First-principles data

At the r2SCAN meta-GGA level, F at a (11-23)[1-100] STGB in hcp Ru (solute coverage 1.21 atoms/nm²) (remark: this method missed its lab check) shows an E_seg at the most stable site (reference: most stable site in bulk Ru, negative = bound) of -2.09 eV.